Calculated properties

Interstitial H in IrN2 (space group P21/c) was studied in DFT (r2SCAN), where its binding energy of one added H atom equals -1.75 eV, its volume that one added H atom takes up equals 3.7 Å³ and its change of the cell's net moment with one H atom added equals 1 μB.

Within DFT (r2SCAN), H<sub>i</sub> in orthorhombic Li<sub>5</sub>Sr<sub>2</sub>Pd<sub>5</sub> (space group Pmmm, No. 47) is found to have a binding energy of one added H atom of 0.79 eV, a volume that one added H atom takes up of 1.1 Å³ and a change of the cell's net moment with one H atom added of 0.00 μB.